First-principles data

r²SCAN run on N-Ga2Al dangling bond near the polar Al0.25Ga0.75N/Si3N4 interfaces, 1.0 Å into the Al0.25Ga0.75N from interface 2, the N face, (000-1), of Al0.25Ga0.75N against Si3N4, total charge 0, reaction: N-H + H′2 → N-H′ + HH′ (remark: one path at one site in one model; an end point may not be fully relaxed; the path dips below its end; not checked against measurements) finished: final-state energy EFS measured from the neutral passivated site and gas-phase H2 at infinite separation = 0.83 eV
transition-state theory on optB88-vdW//r2SCAN+rVV10 run on amorphous Si3N4 with 4.3×10¹⁴ cm⁻² NH2 and 4.3×10¹⁴ cm⁻² NH, WF6 adsorbed on a full inhibitor layer of acetic acid (bound by AcOH + NH2* → C2H3O2* + NH3; 4.3 per nm²), supercell area of 1.16 nm² (remark: not checked against measurements; one patch of a glass that a learned potential made; the slab has a lower form; with estimated vibrations) finished: kB T² d ln k_des/dT for molecular desorption at 400 °C = 0.42 eV, 250 °C rate constant for desorption as the intact molecule, as log10(k/s⁻¹) = 11.4, 400 °C rate constant for desorption as the intact molecule, as log10(k/s⁻¹) = 12.3, 550 °C rate constant for desorption as the intact molecule, as log10(k/s⁻¹) = 12.9
rev-vdW-DF2//r2SCAN+rVV10 run on clean (100)-oriented TiN surface, tetrakis(dimethylamido)zirconium adsorbed on a full inhibitor layer of bis(dimethylamino)dimethylsilane (bound by SiMe2(NMe2)2 → SiC4H12N* + C2H6N*; 1.1 per nm²), supercell area of 1.78 nm² (remark: not checked against measurements) finished: energy change on adsorption of the intact molecule (negative if bound) = -0.69 eV
r2SCAN+rVV10//rev-vdW-DF2 run on CH/Ir(111) (remark: the same calculation in rev-vdW-DF2 missed its lab check) finished: formation energy relative to CH4(g) and H2(g) = 0.41 eV
rev-vdW-DF2//r2SCAN+rVV10 run on α-cristobalite SiO2(101) with 4.9 single silanols per nm², reaction O-Zr(NMe2)3* + NH3 → O-Zr(NH2)(NMe2)2* + HNMe2 (co-reactant's ligand exchange; following O-H* + Zr(NMe2)4 → O-Zr(NMe2)3* + HNMe2; the grafted Zr is bonded to one O and one OH of the surface), 1.63 nm² cell (remark: r2SCAN+rVV10 missed its lab check on barriers; a barrierless path may exist; a lower path may exist) finished: energy barrier measured from the adsorbed state = 1.09 eV, apparent barrier referenced to separated reactants = 0.46 eV
harmonic transition-state theory on r2SCAN+rVV10//rev-vdW-DF2 run on loss of one H from AlH3(N(CH3)3)* to form AlH2(N(CH3)3)* and H* on mixed Al/Ir-terminated IrAl(110) (remark: the same calculation in rev-vdW-DF2 missed its lab check on barriers; a bond is so stretched that an adsorbate may be little more than its pieces; it probably has a faster way to split) finished: log10 of the reverse rate constant in s⁻¹ at 300 °C, per site at unit coverages = 10.3
dielectric-dependent range-separated hybrid r2SCAN run on Mo_Se + V_Se (same atomic plane) in a free-standing 2H-MoSe2 ML (remark: such values missed their lab check) finished: ε(+/0) − Ev = 0.67 eV, Ec − ε(+/0) = 1.77 eV, defect level ε(+1/0) with respect to the vacuum level = -5.32 eV, ε(0/-) − Ev = 1.67 eV, Ec − ε(0/-) = 0.77 eV, defect level ε(0/-1) with respect to the vacuum level = -4.32 eV
transition-state theory on r2SCAN+rVV10 run on adsorbate-free Ru(0001), reaction Ru(dmbd)(CO)3 → Ru(dmbd)(CO)2* + CO* (dissociative adsorption; dmbd = 2,3-dimethylbutadiene), surface supercell of 1.01 nm² (remark: this method missed its lab check on barriers; a lower path may exist) finished: log k (base 10, s⁻¹) referenced to the adsorbed state, T = 100 °C = 11.5, log k (base 10, s⁻¹) referenced to the adsorbed state, T = 200 °C = 11.8, log k (base 10, s⁻¹) referenced to the adsorbed state, T = 300 °C = 12.0, log k (base 10, s⁻¹) referenced to the adsorbed state, T = 400 °C = 12.2
r2SCAN-D4/SMD//B3LYP-D4 run on aqueous cleavage of the Si-O bond of Si(OPO(OH)2)(OSiH3)2-OSiH3 (a cluster model of SiO2) by water, associative mechanism, in pure water, 3 extra water molecules treated explicitly (remark: this method missed its lab check) finished: Gibbs free energy barrier at 25 °C (largest rise from the reactants or any preceding minimum) = 68.9 kJ/mol, per-bond log10 TST rate (rate in s⁻¹) in water alone at T = 25 °C = 0.7
transition-state theory on ωB97M-V//PBE0-D3(BJ) run on the gas-phase reaction Hf(MeCp)2Me(OMe) + HF → Hf(MeCp)2F(OMe) + CH4 (remark: not checked against measurements; the barrier from the reactants' complex may be much higher) finished: log10 k_eff (s⁻¹) per molecule at 100 Pa co-reactant pressure and 200 °C = 1.3, log10 k_eff (s⁻¹) per molecule at 100 Pa co-reactant pressure and 300 °C = 1.5, log10 k_eff (s⁻¹) per molecule at 100 Pa co-reactant pressure and 400 °C = 1.6
CCSD(T)//PBE0-D3(BJ) run on the gas-phase reaction ScCl3 → ScCl2 + Cl (remark: not checked against measurements) finished: heat of reaction, ΔH, at 298 K = 499.2 kJ/mol
r²SCAN run on amorphous InGaZnO4 (cooled at 270 K/ps), 24 Zn atoms, defect-free, quenched sample 7 (remark: such values missed their lab check; a learned potential made the glass) finished: mean abs(C_Q) of Zn-67 over all sites = 19.1 MHz, mean absolute ⁶⁷Zn quadrupolar coupling constant C_Q over the 15 sites coordinated by 4 O atoms = 21.3 MHz, mean absolute ⁶⁷Zn quadrupolar coupling constant C_Q over the 7 sites coordinated by 5 O atoms = 14.0 MHz
r²SCAN run on alpha-alumina (space group R-3c), complex formed by interstitial H and O-site N (H(i)–N(O)), lowest-energy structure taken separately for each charge (remark: not checked against measurements) finished: lowest eigenvalue of the elastic dipole tensor in charge state 0 (positive for lattice expansion) = 2.6 eV, intermediate eigenvalue of the elastic dipole tensor in charge state 0 (positive for lattice expansion) = 5.4 eV, largest eigenvalue of the defect force-dipole tensor at charge 0 (positive when the defect expands the lattice) = 8.8 eV
harmonic transition-state theory on RPBE//rev-vdW-DF2 run on Si2* dissociation into 2 Si* on the Al/Ni-terminated NiAl(110) surface (remark: the saddle has no imaginary mode on a rigid slab) finished: log10 k_fwd (s⁻¹) at 200 °C = 9.0, log10 k_fwd (s⁻¹) at 300 °C = 9.7, log10 k_fwd (s⁻¹) at 400 °C = 10.2, log10 of the reverse rate constant in s⁻¹ at 300 °C, per site at unit coverages = 13.1
r²SCAN run on hafnon (hafnium silicate), complex formed by interstitial H and Si-site P (H(i)–P(Si)), charge -2, C1 symmetry, local vibrational mode: the highest of 2, mainly a stretch of Si-H (remark: the structure may be metastable in r2SCAN; rough, as the stretch pulls hard on its neighbours) finished: harmonic frequency = 2059 1/cm, wavenumber ν̃ in the harmonic approximation for ²H on the defect's H site = 1480 1/cm
r2SCAN+rVV10 run on Mo(110) with 5.4 Cl/nm² on the terrace, etch step *MoO2Cl + *Cl → MoO2Cl2(g) (the Mo is an adatom, and takes Cl from the terrace), cell area 1.12 nm² finished: Bader charge of the reacting Cl at the TS = -0.63 e
HSE06 + transition-state theory with r2SCAN prefactors run on one H sitting in an O vacancy of amorphous Ga-Zn oxide having Ga:Zn = 5:1, per-site values, averaged (remark: a learned potential made the glass; not checked against measurements) finished: log10 rate constant (s⁻¹) at 100 °C for transfer of H from metal to oxygen forming OH, lowest-barrier path, charge state +1 = -2.6, log10 rate constant (s⁻¹) at 250 °C for transfer of H from metal to oxygen forming OH, lowest-barrier path, charge state +1 = 1.8, log10 rate constant (s⁻¹) at 400 °C for transfer of H from metal to oxygen forming OH, lowest-barrier path, charge state +1 = 4.4
CCSD(T)//PBE0-D3(BJ) run on gas-phase reaction Sc(OEt)3 → Sc(OH)(OEt)2 + C2H4 (remark: not checked against measurements) finished: ΔH‡ (298 K), one step = 282.2 kJ/mol
scalar-relativistic r2SCAN run on neutral Na atom interacting with a neutral Pd atom in vacuum, state: lowest found, energy reference: free atoms (remark: not checked against measurements) finished: E_int at R = 0.2 Å = 9328.5 eV, E_int at R = 0.25 Å = 5729.1 eV, E_int at R = 0.3 Å = 3744.1 eV, E_int at R = 0.35 Å = 2588.3 eV, E_int at R = 0.4 Å = 1862.9 eV, E_int at R = 0.45 Å = 1353.0 eV
harmonic transition-state theory on RPBE//rev-vdW-DF2 run on SiH3Br* → SiH3* + Br* on the Si-terminated (10-11) surface of hexagonal MoSi2 (remark: the saddle is mainly another motion than the bond's breaking; further bonds break past the saddle) finished: common logarithm of the reaction probability per molecule striking the surface from the gas at 300 °C = -8.0
HSE06 (relaxed in HSE06) run on water molecule taken up intact or as two OH groups by an amorphous oxide of indium, gallium and zinc in the atomic ratio 3:1:1, at a site beside a void where it rests at charge 0 as two hydroxyls, with O bonded to Ga at 1.89 Å, In at 2.23 Å, and O bonded to Ga at 1.97 Å, In at 2.23 Å, Fermi level at the conduction band minimum, against water vapour (remark: a learned potential made the glass; not checked against measurements, and a related check on crystals missed; without dispersion; one site in one model) finished: formation energy in charge state 0 = -0.69 eV
r2SCAN+rVV10 run on one NH3 molecule on freestanding O-doped porous graphene (pore of one missing six-atom ring, 6 substitutional O atoms at the rim) finished: ΔZPE at the permeation transition state relative to the gas phase = 0.092 eV
PBE0-D3(BJ)/SMD//B3LYP-D4 run on Si-O hydrolysis step in acidic wet etching of SiO2 (modeled by the Si(OSiH3)2(OCH3)-OSiH3 cluster) with aqueous H3O⁺, 3 additional explicit waters, etchant concentration 1 mol/L, associative mechanism, alternative to the lowest-energy path located (remark: this method missed its lab check; probably too high, as the hydronium must stay beside the bond) finished: Gibbs free energy barrier at 25 °C (largest rise from the reactants or any preceding minimum) = 99.2 kJ/mol
r²SCAN run on HfN (space group Fm-3m), Au migration by the vacancy mechanism, on N's site, paired with a vacancy of N (remark: not checked against measurements) finished: solute–vacancy binding enthalpy at 0 K (positive when the pair is bound) = 0.18 eV